At the ωB97M-V/C-PCM//B3LYP-D4 level, the aqueous cleavage of the Mo-O bond of MoO2(OH)-OMoO2OH (a cluster model of MoO3) by HBr (3 further explicit waters, etchant at 1 mol/L, its parts already together, a path on which the metal first binds the new group) (remark: this method missed its lab check; the vibrations don't confirm a saddle; the metal has fewer neighbors than in many solids, so may react far more easily than its film; the metal may hold too few waters; ωB97M-V's barriers on metals are below measured ones; forms with a further bridge, which can be much lower, were left out) shows a Gibbs energy of activation at 25 °C taken as the largest increase from the reactants or any preceding minimum of 48.2 kJ mol⁻¹ and a per-bond log10 TST rate (rate in s⁻¹) for 1 M preassociated etchant at T = 25 °C of 4.4.

According to r2SCAN-D4/SMD//B3LYP-D4, the aqueous cleavage of the Cd-S bond of Cd(OH)(H2O)2-SH (a cluster model of CdS) by HBr (3 further explicit waters, etchant at 1 mol/L, its parts already together, a path on which the metal first binds the new group) (remark: this method missed its lab check; the metal has fewer neighbors than in many solids, so may react far more easily than its film; the metal may hold too few waters; ωB97M-V's barriers on metals are below measured ones) has a Gibbs energy of activation at 25 °C taken as the largest increase from the reactants or any preceding minimum of 53.8 kJ mol⁻¹ and a per-bond log10 TST rate (rate in s⁻¹) for 1 M preassociated etchant at T = 25 °C of 3.4.

At the ωB97M-V/SMD//B3LYP-D4 level, the aqueous cleavage of the Si-N bond of Si(NH2)2(OH)-NH2 (a cluster model of silicon nitride) by H2PO4⁻ (3 further explicit waters, etchant at 1 mol/L, an alternative to the lowest path found, associative path) (remark: this method missed its lab check; ωB97M-V's Si-N barriers are far below those from measured etch rates) shows a Gibbs energy of activation at 25 °C taken as the largest increase from the reactants or any preceding minimum of 37.5 kJ mol⁻¹.

At the PBE0-D3(BJ)/SMD//B3LYP-D4 level, aqueous-phase Si–H scission by OH⁻ in the Si(SiH3)3-H cluster model of Si (plus 6 explicit H2O, etchant conc. 1 M, proceeding associatively on a path other than the lowest found) (remark: this method missed its lab check) shows a Gibbs energy of activation at 25 °C taken as the largest increase from the reactants or any preceding minimum of 80.0 kJ mol⁻¹.

According to ωB97M-V/C-PCM//B3LYP-D4, GeH2(OH)-GeH3 as a germanium cluster model, Ge-Ge bond oxidized by H2O2(aq) with F⁻(aq) (+3 explicit H2O, [etchant] = 1 mol/L, preassociated, alternative to the lowest path, stepwise oxidation) (remark: this method missed its lab check; rough, as a constrained structure stands in for a saddle; probably too high, as this functional overestimates saddles with a long O-O bond; ωB97M-V's barriers for Ge and SiGe are far above those from measured etch rates) has a Gibbs energy of activation at 25 °C taken as the largest increase from the reactants or any preceding minimum of 129.6 kJ mol⁻¹.

According to LC-ωPBE-D3(BJ)/SMD//B3LYP-D4, Si(CH3)F2–OSiH3 + HF2⁻(aq) (Si–O cleavage, low-k SiCOH cluster model) (plus 3 explicit H2O, etchant conc. 1 M, proceeding associatively on a path other than the lowest found) (remark: this method missed its lab check; the vibrations don't confirm a saddle) has a Gibbs energy of activation at 25 °C taken as the largest increase from the reactants or any preceding minimum of 61.5 kJ mol⁻¹.

According to PBE0-D3(BJ)/SMD//B3LYP-D4, the Ge-H bond cleavage of cluster Ge(GeH3)3-H (Ge model) by OH⁻(aq) with N(CH3)4⁺(aq) (microsolvated by 3 additional H2O, c(preassociated etchant) = 1 mol/L, direct path without an adduct) (remark: this method missed its lab check; ωB97M-V's barriers for Ge and SiGe are far above those from measured etch rates) has a Gibbs energy of activation at 25 °C taken as the largest increase from the reactants or any preceding minimum of 112.4 kJ mol⁻¹ and a per-bond log10 TST rate (rate in s⁻¹) for 1 M preassociated etchant at T = 25 °C of -6.9.

At the LC-ωPBE-D3(BJ)/SMD//B3LYP-D4 level, the aqueous cleavage of the Mo-O bond of MoO2(OH)-OMoO2OH (a cluster model of MoO3) by OH⁻ (2 further explicit waters, etchant at 1 mol/L, hydrolysis) (remark: this method missed its lab check; the metal has fewer neighbors than in many solids, so may react far more easily than its film; the metal may hold too few waters; ωB97M-V's barriers on metals are below measured ones; forms with a further bridge, which can be much lower, were left out) shows a Gibbs energy of activation at 25 °C taken as the largest increase from the reactants or any preceding minimum of 28.7 kJ mol⁻¹ and a log10 of the Eyring rate constant per bond (s⁻¹) at 25 °C and 1 M etchant of 7.8.

According to LC-ωPBE-D3(BJ)/SMD//B3LYP-D4, H3O⁺-mediated Si–O bond hydrolysis in Si(CH3)(OH)2–OSiH3 (low-k SiCOH cluster model) in aqueous solution (associative attack at 1 molar etchant, with 2 more water molecules included explicitly) (remark: this method missed its lab check; probably too high, as the hydronium must stay beside the bond) has a Gibbs energy of activation at 25 °C taken as the largest increase from the reactants or any preceding minimum of 89.8 kJ mol⁻¹ and a log10 of the Eyring rate constant per bond (s⁻¹) at 25 °C and 1 M etchant of -2.9.

According to PBE0-D3(BJ)/SMD//B3LYP-D4, aqueous PAA/HF oxidation of the edge SiH2-Si bond on an H-terminated Si10 cage representing Si(100) (stepwise oxidation by 1 molar preassociated etchant with 3 added explicit waters) (remark: this method missed its lab check) has a Gibbs energy of activation at 25 °C taken as the largest increase from the reactants or any preceding minimum of 111.0 kJ mol⁻¹ and a per-bond log10 TST rate (rate in s⁻¹) for 1 M preassociated etchant at T = 25 °C of -6.7.

According to r2SCAN-D4/SMD//B3LYP-D4, water attack on the Ge-H bond of the Ge(GeH3)3-H cluster (model for Ge), aided by NH3, in aqueous solution (reactants plus 3 explicit H2O, etchant conc. 1 M, direct non-adduct route) (remark: this method missed its lab check; ωB97M-V's barriers for Ge and SiGe are far above those from measured etch rates) has a Gibbs energy of activation at 25 °C taken as the largest increase from the reactants or any preceding minimum of 126.9 kJ mol⁻¹ and a log10 of the Eyring rate constant per bond (s⁻¹) at 25 °C and 1 M etchant of -9.4.

At the r2SCAN-D4/SMD//B3LYP-D4 level, HF-mediated Cd–S bond scission in the CdS model cluster Cd(OH)(H2O)2-SH in water (with 3 extra explicit water molecules and 1 M etchant, route where the new group first attaches to the metal) (remark: this method missed its lab check; the metal has fewer neighbors than in many solids, so may react far more easily than its film; the metal may hold too few waters; ωB97M-V's barriers on metals are below measured ones) shows a Gibbs energy of activation at 25 °C taken as the largest increase from the reactants or any preceding minimum of 60.8 kJ mol⁻¹ and a log10 of the Eyring rate constant per bond (s⁻¹) at 25 °C and 1 M etchant of 2.1.